Computed values

Crystal, Space group, Case, Theory, Remark, Result
baddeleyite-type hafnium dioxide, -, "nickel interstitial defect (Niᵢ), charge -1, spin 1/2, about C1 symmetry, nucleus: O with 1 Ni at 1.99 Å and 3 Hf at 2.12 to 2.16 Å, 1.99 Å from the atom with the most spin", PBEsol on HSE06 geometries, this charge is never the stable one, isotropic part of the ¹⁷O hyperfine tensor -0.07 MHz; uniaxial hyperfine constant b of the oxygen-17 nucleus (A∥ = a + 2b) -0.69 MHz; electric quadrupole interaction constant eQV_zz/h of O-17 -2.02 MHz; spin-up minus spin-down electron count in the atom's Voronoi cell 0.004 electrons
α-quartz SiO2, P3221, "Al on Si's site next to F on O's site, charge +1, spin 1/2, about C1 symmetry, nucleus: O with 2 Si at 1.60 to 1.63 Å, 2.53 Å from the atom with the most spin", HSE06, "HSE06, which gave the structure, may spread the hole too far", isotropic part of the ¹⁷O hyperfine tensor -10.9 MHz; uniaxial hyperfine constant b of the oxygen-17 nucleus (A∥ = a + 2b) -15.2 MHz; electric quadrupole interaction constant eQV_zz/h of O-17 -4.74 MHz; asymmetry parameter of the electric-field-gradient (EFG) tensor 0.36; spin-up minus spin-down electron count in the atom's Voronoi cell 0.086 electrons; PAW-sphere s spin population of the atom 0.002 electrons
corundum (aluminium oxide), -, "carbon–vacancy defect pair (C(Al)–V(Al)), charge +3, spin 5/2, about C1 symmetry, nucleus: O with 3 Al at 1.86 to 1.94 Å, 4.12 Å from the atom with the most spin, mean of 2 alike", PBEsol on HSE06 geometries, -, isotropic part of the ¹⁷O hyperfine tensor -4.89 MHz; uniaxial hyperfine constant b of the oxygen-17 nucleus (A∥ = a + 2b) -17.5 MHz; electric quadrupole interaction constant eQV_zz/h of O-17 -8.38 MHz; spin-up minus spin-down electron count in the atom's Voronoi cell 0.578 electrons